Simulation summary

[r2SCAN] BaSrF₂ (R3̄m, #166): color coordinate L* = 60, color coordinate a* = 9, color parameter b* = 13, colour coordinate C* (CIELAB) = 16
[r2SCAN] HfNiIrGa (I4̄m2, #119): color coordinate L* = 81, color coordinate a* = -4, color parameter b* = 8, colour coordinate C* (CIELAB) = 8